DFT results

r²SCAN gives O at the Σ11 (332)[1-10] symmetric tilt grain boundary in fcc Cu (interstitial, 3.34 solute atoms per nm²) a shortest O-Cu contact of 2.08 Å, a minimum O–O separation of 2.53 Å, a q_Bader(O solute) of -1.10 e and an expansion normal to the boundary relative to the clean boundary of 0.06 Å.